At the r2SCAN+rVV10 level, the 180° domain wall on (110) in polar orthorhombic (Pca21) ZrO$_2$ (with the tetragonal pattern reversed and the polar layers in register) (remark: not checked against measurements) shows a calculated bandgap energy (of a single domain, on the supercell's k-mesh) of 4.4 eV, a calculated bandgap energy (with the walls, on the supercell's k-mesh) of 4.4 eV, an E$_{VBM}$ − E$_{VBM}$(single domain) of -0.02 eV and a CBM relative to the single-domain CBM of -0.04 eV.